With HSE, we obtain for Al$_7$P$_6$Sb (space group No. 8) (uniaxial strain ∥ [010]: +0.75%) a calculated min. direct gap of 1.271 eV.

With PBEsol+SOC, we obtain for MgCrH$_6$ (space group No. 148) a magnetic moment per atom of 0.3 Bohr magnetons per atom.

Calculations on V2Co3Ni3 (space group Pmmm) with GGA-PBEsol yield a magnetic moment per atom of 0.1 Bohr magnetons per atom.

With WC, we obtain for rock-salt YSe (space group Fm-3m) (at 4.5 GPa) a near-Fermi-level density of states (DOS, window half-width ≈ 0.2 eV) of 0.463 states/eV per atom and an average v$_F$ of 8.920 10⁵ m/s.